Within ωB97M-V//ωB97X-D3(BJ), the gas-phase dissociative electron attachment e⁻ + V(NCO)4 → V(NCO)3 + NCO⁻ (remark: not checked against measurements; far from the other functionals; a structure keeps a stray imaginary mode) is found to have a thermochemical threshold energy at 0 K of -0.43 eV.
the gas-phase dissociative electron attachment e⁻ + LaH(OEt)2 → La(OEt)2⁻ + H was studied in ωB97M-V//ωB97X-D3(BJ) (remark: not checked against measurements), where its thermochemical threshold energy at 0 K equals 2.26 eV.
the gas-phase dissociative ionization e⁻ + Nb(O)Et3 → NbEt3 + O⁺ + 2 e⁻ was studied in B2GP-PLYP-D3(BJ)//ωB97X-D3(BJ) (remark: not checked against measurements), where its thermochemical threshold energy at 0 K equals 21.76 eV.
the gas-phase dissociative electron attachment e⁻ + AsH(NEt2)2 → AsH(NEt2) + NEt2⁻ was studied in B2GP-PLYP-D3(BJ)//ωB97X-D3(BJ) (remark: not checked against measurements), where its thermochemical threshold energy at 0 K equals 1.56 eV.
Within PBE0-D3(BJ)//ωB97X-D3(BJ), the gas-phase dissociative ionization e⁻ + NbCl4(OSiMe3) → NbCl3(OSiMe3) + Cl⁺ + 2 e⁻ (remark: not checked against measurements) is found to have a thermochemical threshold energy at 0 K of 16.18 eV.
Within ωB97M-V//ωB97X-D3(BJ), the gas-phase ion-pair formation e⁻ + Pd(OH)(dmap) → Pd(dmap)⁺ + OH⁻ + e⁻ (dmap: 1-dimethylamino-2-propoxo) (remark: not checked against measurements) is found to have a thermochemical threshold energy at 0 K of 7.97 eV.